Simulation summary

Q: What does r2SCAN meta-GGA give for LuNiGe2 [Immm]?
A: The calculated energy gap is 0.00 eV.

Task: estimate the r2SCAN+rVV10 result for VMo7S16 [P-6m2].
Answer: volume per atom 17.9 A^3/atom

Task: estimate the r2SCAN meta-GGA result for La2O2(O2) [C2/m].
Answer: density ρ 6.06 g/cm³ and E_compound − E_competing phases -71 meV per atom

Task: estimate the HSE06 hybrid DFT result for LiGe3SbTe5 [P1].
Answer: volume per atom 28.2 A^3/atom

Task: estimate the rev-vdW-DF2 result for RuW7S16 [Amm2].
Answer: volume per atom 18.1 A^3/atom

Q: What does r2SCAN+rVV10 give for GdCuZn2 [Pnma]?
A: The bulk elastic modulus is 86 GPa.

Q: What does r2SCAN+rVV10 give for chalcopyrite-type CuPN2?
A: The elastic shear modulus is 108 GPa and the Young modulus is 280 GPa.

Task: estimate the the study of adsorption in HSE06 (starting from r2SCAN's structures) result for the (103) surface of NbAs [I41md].
Answer: adsorption energy E_ads of H at the HSE06 level -0.83 eV